First-principles data

MnPdO4 (P2_1/c), Mn_Pd⁰ center, simulation box of 36 atoms by DFT-PBEsol (remark: doubtful: it relaxed to a cell whose proportions differ from the given one's by over 8%) → net spin moment of the cell 2.979 μB, largest spin moment on one atom 2.345 μB